Computed values

formula  space group  theory  average interband dielectric loss factor ε″ over the 800–2500 nm band
Ba₃SrAu₄  No. 229  r2SCAN  8.1
MoIr2Ge3  Pmc21  r2SCAN  31